DFT results

InSiS3 in P-31m
functional: G0W0@r²SCAN
computed G0W0 band gap used for the impact ionization rates: 2.41 eV
onset energy of fast impact ionization for holes (G0W0): 4.6 eV
electron lifetime τ(Ec + 15 eV) from G_0W_0: 0.62 fs

tetragonal SnGe₂O₆ in P4₂/mnm, no. 136
functional: G0W0@r²SCAN
computed G0W0 band gap used for the impact ionization rates: 3.89 eV
onset energy of fast impact ionization for holes (G0W0): 9.0 eV
electron lifetime τ(Ec + 15 eV) from G_0W_0: 7.20 fs

cubic NaCs₂AsBr₆ in Fm3̄m, no. 225
functional: G0W0@r²SCAN
computed G0W0 band gap used for the impact ionization rates: 4.16 eV
onset energy of fast impact ionization for holes (G0W0): 9.8 eV
electron lifetime τ(Ec + 15 eV) from G_0W_0: 1.36 fs